Compound, Space group, Case, measured, Theory, Remark, Calculated VBM–CBM gap [eV]
HfWO5, Pmm2, -, -, HSE06@PBE, -, 2.75
In3GaSe4, Cmmm, -1.5% uniaxial strain along [001], -, r2SCAN+rVV10, -, 0.00
CuZn, R-3m, -, "CuZn (Pm-3m): band gap = 0 eV (metallic, no gap)", PBE+D3(BJ), -, 0.00
Al3GaTe4, I422, under 6 GPa, -, HSE03, "doubtful: the step to a band edge, which was taken from another method's bands, may not hold here", 0.00
GaAlN2, P3m1, under biaxial strain of +0.5% in the (0001) plane, -, GW (G0W0 from PBE), -, 4.11
NaTa3O8, Pmmn, -, -, DFT-PBEsol, -, 3.12
beta-sodium disulfide, -, "under uniaxial strain of +1% in the [0001] direction, other dimensions fixed", -, hybrid DFT (HSE06), -, 2.33
HfSnO4, Cmmm, -, -, DFT (LDA), -, 2.11